Ga5AlP4As2 (space group Cm) | HSE06@PBE | calculated smallest direct gap 2.152 eV